gas-phase electron–AlHCl<sub>2</sub> collision process yielding the AlHCl⁺ fragment ion, a neutral Cl atom and 2 free electrons | ωB97M-V//ωB97X-D3(BJ) (remark: not checked against measurements) | 0 K thermochemical threshold energy: 12.44 eV
the gas-phase dissociative ionization e⁻ + AsCl2(NEtMe) → AsCl2 + NEtMe⁺ (rearranged) + 2 e⁻ | ωB97M-V//ωB97X-D3(BJ) (remark: not checked against measurements) | 0 K thermochemical threshold energy: 7.72 eV
gas-phase DEA channel CF<sub>3</sub>CHO + e⁻ → CF<sub>3</sub> + HCO⁻, parent molecule: trifluoroacetaldehyde | ωB97M-V//ωB97X-D3(BJ) (remark: not checked against measurements) | 0 K thermochemical threshold energy: 3.20 eV
reaction CH<sub>2</sub>FCHF<sub>2</sub>(g) + e⁻ → CHF<sub>2</sub>⁻(g) + CH<sub>2</sub>F(g), parent molecule: 1,1,2-trifluoroethane | r2SCAN-D4//ωB97X-D3(BJ) (remark: not checked against measurements) | 0 K thermochemical threshold energy: 3.16 eV